VYS3 [#62] | r2SCAN with spin–orbit coupling | orbital moments (spins along c, V) -0.031 μB | orbital moments (spins along b, V) -0.030 μB
AlRuCrTi [#216], Mössbauer signal from 99Ru nuclei | r2SCAN meta-GGA | isomer shift against Ru metal (Ru) -0.18 mm/s | quadrupole coupling (Ru) 0.00 mm/s
AuCoSe4 [#10] | r2SCAN meta-GGA | elastic constant (C44) 51.4 GPa | elastic constant (C55) 28.0 GPa | elastic constant (C66) 38.9 GPa | elastic constant (C15) 4.4 GPa | elastic constant (C25) -20.1 GPa | elastic constant (C35) -13.7 GPa
Ni4TiHf2As4 [#6] | r2SCAN meta-GGA | plasma frequency 1.10 eV | rms Fermi velocity 2.05 ×10⁵ m/s | resistivity times mean free path 90.3 ×10⁻¹⁶ Ω m² | lowest plasma frequency 0.89 eV | highest plasma frequency 1.21 eV | resistivity times mean free path along best axis 70.0 ×10⁻¹⁶ Ω m²
MoNb2 [#139] | r2SCAN meta-GGA | resistivity times mean free path along worst axis 8.75 ×10⁻¹⁶ Ω m²
HgCaTl2F6 [#2] | r2SCAN meta-GGA | electron density of states mass 0.86 m_e | effective density of conduction states at 300 K 2e+19 per cm³ | distance to the next conduction band 1.75 eV | hole mass 3.1 m_e | hole density of states mass 3.4 m_e | effective density of valence states at 300 K 1.6e+20 per cm³
Au4HfSc3 [#166] | r2SCAN meta-GGA | formation energy -0.74 eV/atom
Mn2ErGe2 [#139] | r2SCAN meta-GGA | plasma frequency 1.78 eV | rms Fermi velocity 1.97 ×10⁵ m/s | resistivity times mean free path 35.2 ×10⁻¹⁶ Ω m² | lowest plasma frequency 1.63 eV | highest plasma frequency 2.05 eV | resistivity times mean free path along best axis 32.7 ×10⁻¹⁶ Ω m²
Na3Y2MnO6 [C2/m] | r2SCAN+U | nearest neighbours (Mn–O) 1.95 Å | nearest neighbours (Y–O) 2.25 Å | nearest neighbours (Na–O) 2.39 Å
RuO2 [Pa-3] | r2SCAN meta-GGA | electrons per atom (filled shells, Ru 4d) 6.0 | band centre from the Fermi level (filled shells, Ru 4d) -3.09 eV | electrons per atom (filled shells, O 2p) 4.8 | band centre from the Fermi level (filled shells, O 2p) -4.90 eV
Mo6ZnSi [Pm-3] | r2SCAN meta-GGA | mean Bader charge (Mo) 0.15 e | mean Bader charge (Zn) -0.23 e | mean Bader charge (Si) -0.67 e
Cr2VSi [#40] | r2SCAN meta-GGA | elastic constant (C44) 164 GPa | elastic constant (C55) 144 GPa | elastic constant (C66) 145 GPa